Calculated properties

amorphous In-Zn oxide (In:Zn = 5:1), In atom (bonded to 4 O; 3.70 Å from the defect) at interstitial H (charge -1; as H on metal; nearest metals In at 1.8 Å, In at 2.3 Å, In at 2.4 Å, In at 3.6 Å and In at 3.7 Å); HSE06 on r2SCAN geometries (remark: such values missed their lab check, which had only other elements; a learned potential made the glass; usually not the lowest form at this charge; includes a lasting rearrangement of the glass); quadrupole coupling C_Q of ¹¹⁵In: 255 MHz
a-In–Ga–Zn–O with cation ratio In:Ga:Zn = 3:1:1, In atom (bonded to 6 O at 2.09 to 2.54 Å), defect-free, quenched sample 8; r2SCAN (remark: such values missed their lab check, which had only other elements; a learned potential made the glass; the sign means little, as η is near 1); quadrupole coupling C_Q of ¹¹⁵In: 185 MHz; field-gradient asymmetry η: 0.97
amorphous In-Ga oxide (In:Ga = 2:1), In atom (bonded to 4 O and 1 H; to 5 O without the defect; 1.84 Å from the defect) at an O vacancy holding one H (charge +1; as H on metal; the missing O was bonded to 2 In and 1 Ga; nearest metals In at 1.9 Å, Ga at 2.0 Å, In at 2.5 Å, In at 3.4 Å and In at 3.4 Å); LAK on r2SCAN geometries (remark: such values missed their lab check, which had only other elements; a learned potential made the glass); quadrupole coupling C_Q of ¹¹⁵In: -281 MHz
amorphous In-Ga-Zn oxide (In:Ga:Zn = 3:2:1), In atom (bonded to 5 O; 3.66 Å from the defect) at an O vacancy with one H 3.5 Å away (charge -1; as H on metal; the missing O was bonded to 1 Ga and 3 Zn; the metals nearest to the vacant site are Zn at 1.5 Å, Ga at 1.7 Å, Zn at 2.0 Å, In at 3.3 Å and Ga at 3.5 Å); r2SCAN (remark: such values missed their lab check, which had only other elements; a learned potential made the glass; metals trap two of the electrons, and in HSE06 such forms are almost never as stable as charge +1); quadrupole coupling C_Q of ¹¹⁵In: 56 MHz; field-gradient asymmetry η: 0.66
In2O3 in the amorphous phase, In atom (bonded to 6 O; 3.66 Å from the defect) at an O vacancy (charge +2; the missing O was bonded to 4 In; nearest metals In at 2.3 Å, In at 2.5 Å, In at 2.5 Å, In at 2.7 Å and In at 3.7 Å); LAK on r2SCAN geometries (remark: such values missed their lab check, which had only other elements; a learned potential made the glass); quadrupole coupling C_Q of ¹¹⁵In: 159 MHz
amorphous InGaO_x (In/Ga = 3/1), In atom (bonded to 6 O at 2.08 to 2.56 Å), defect-free, quenched sample 6; HSE06 on r2SCAN geometries (remark: such values missed their lab check, which had only other elements; a learned potential made the glass; the sign means little, as η is near 1); quadrupole coupling C_Q of ¹¹⁵In: -182 MHz